Calculations on SnSi3O8 [P3m1] with PBEsol yield a lowest optical-branch frequency at the BZ center (negative for an imaginary mode) of -194.1 1/cm.
Calculations on ordered CdS₀.₅Se₀.₅ [P-4m2] (+2% [100] uniaxial strain, lateral dimensions fixed) with PET-OMat-S (machine-learned potential) yield a lowest optical-branch frequency at the BZ center (negative for an imaginary mode) of 49.84 1/cm.
With Stillinger-Weber (force field), we obtain for ordered Cd₀.₅Zn₀.₅Se [P3m1] (+0.5% (0001) biaxial strain) a lowest optical-branch frequency at the BZ center (negative for an imaginary mode) of 73.23 1/cm.
Calculations on HfZrN [Cmmm] (uniaxial strain ε = +2% along [010]) with PBEsol yield a lowest optical-branch frequency at the BZ center (negative for an imaginary mode) of 22.13 1/cm.
With MACE-MPA-0 (machine-learned potential), we obtain for Al4P2BiSb [Pmm2] (-1.2% uniaxial strain along [010]) a lowest optical-branch frequency at the BZ center (negative for an imaginary mode) of 54.40 1/cm.
Calculations on Ba₂TiNbO₆ [P4/mmm] (under 5 GPa) with PBEsol yield a lowest optical-branch frequency at the BZ center (negative for an imaginary mode) of 104.2 1/cm.
Calculations on ordered InTe₀.₅Se₀.₅ [R3m] with LDA yield a lowest optical-branch frequency at the BZ center (negative for an imaginary mode) of 36.24 1/cm.
With MACE-MPA-0 (machine-learned potential), we obtain for BaSrRuPbO₆ [I-4] a lowest optical-branch frequency at the BZ center (negative for an imaginary mode) of -98.14 1/cm.
With r²SCAN, we obtain for Cu₃TeS₃Cl [R3m] (+1% (11-20) biaxial strain) a lowest optical-branch frequency at the BZ center (negative for an imaginary mode) of 60.78 1/cm.
Calculations on ordered Cd₀.₅Zn₀.₅Te [R3m] (+2% biaxial strain parallel to (0001), zero out-of-plane strain) with PBE yield a lowest optical-branch frequency at the BZ center (negative for an imaginary mode) of 36.29 1/cm.
With PET-OMat-S (machine-learned potential), we obtain for RuFe₃Si₄ [R3] (-0.5% (0001) biaxial strain) a lowest optical-branch frequency at the BZ center (negative for an imaginary mode) of 184.0 1/cm.
Calculations on TaCrN₂ [P3m1] with PET-OMat-S (machine-learned potential) yield a lowest optical-branch frequency at the BZ center (negative for an imaginary mode) of 112.0 1/cm.
Calculations on AgZnN [P63/mmc] with PBEsol yield a lowest optical-branch frequency at the BZ center (negative for an imaginary mode) of 15.78 1/cm.
Calculations on YAl₂N₃ [Immm] with r²SCAN yield a lowest optical-branch frequency at the BZ center (negative for an imaginary mode) of -244.9 1/cm.
With LDA, we obtain for chalcopyrite copper gallium selenide (+0.8% (001) biaxial strain) a lowest optical-branch frequency at the BZ center (negative for an imaginary mode) of 67.92 1/cm.
Calculations on Cd₃S₂Se [P-3m1] with PBE yield a lowest optical-branch frequency at the BZ center (negative for an imaginary mode) of 38.44 1/cm.
Calculations on WTiV₂O₈ [C2/m] with PET-OMat-S (machine-learned potential) yield a lowest optical-branch frequency at the BZ center (negative for an imaginary mode) of 38.75 1/cm.
When unstrained TiO2 (rutile, P42/mnm) is measured, the electronic permittivity is 7.37 (weighted mean over directions) and the refractive index is 2.71 (pigment). With PBEsol, we obtain for rutile titania [P4₂/mnm] (uniaxial strain ε = +2% along [001]) a lowest optical-branch frequency at the BZ center (negative for an imaginary mode) of -72.74 1/cm, an average high-frequency dielectric constant of 8.101 and a static refractive index n(0) averaged over directions of 2.846.
Calculations on Ta₂SiC [P4/mmm] with PBE yield a lowest optical-branch frequency at the BZ center (negative for an imaginary mode) of -28.04 1/cm.
With r²SCAN, we obtain for HfSiC₂ [P6₃mc] a lowest optical-branch frequency at the BZ center (negative for an imaginary mode) of 51.12 1/cm.
Calculations on NaSrGa₆ [P4/mmm] with MACE-MPA-0 (machine-learned potential) yield a lowest optical-branch frequency at the BZ center (negative for an imaginary mode) of -62.23 1/cm.
Calculations on Mg₆Zn₂PN [P4/mmm] with PBE yield a lowest optical-branch frequency at the BZ center (negative for an imaginary mode) of -145.4 1/cm.
Calculations on β-tellurium(VI) oxide with PBE yield a lowest optical-branch frequency at the BZ center (negative for an imaginary mode) of 173.7 1/cm.
With PET-OMat-S (machine-learned potential), we obtain for WFe2B4 [Immm] a lowest optical-branch frequency at the BZ center (negative for an imaginary mode) of 146.6 1/cm.